{"compound": "low-density amorphous InGaZnO4 (4.75 g/cm³)", "system": "Zn atom (neighbours O at 1.91, 1.96, 1.99 and 2.05 Å; nearest metal Ga at 3.03 Å; 5.43 Å from the defect) at an O vacancy (charge +1; the missing O was bonded to 2 In and 1 Zn; nearest metals In at 2.1 Å, Zn at 2.5 Å, In at 2.5 Å, Ga at 3.1 Å and Ga at 3.6 Å)", "method": "LAK on r2SCAN geometries", "remark": "a learned potential made the glass; this form is never the stable one in HSE06", "atomic s spin population ρs in the PAW sphere [electrons]": 0.003, "p spin population ρp inside the atom's PAW sphere [electrons]": 0.002, "d contribution to the atomic spin moment inside the PAW sphere [electrons]": 0.002}